- hexagonal TaWS4 (tantalum tungsten sulfide) in P-6m2: LDA (remark: doubtful: it includes the strain energy of another functional's geometry) formation energy -1.1 eV/atom
- ZrNBr (zirconium nitride bromide), free-standing 2D crystal, bilayer, one layer rotated by 180°, Br directly above N: HSE06 ionization potential 6.8 eV
- Bi2AlRuO6 in R3, 1 + 1 superlattice: HSE06 largest spin moment on one atom 0.772 μB
- cubic CsRbSnCl6 (cesium rubidium tin chloride) in F-43m, 1:1 superlattice: PET-OMat-S (machine-learned potential) bulk modulus 9 GPa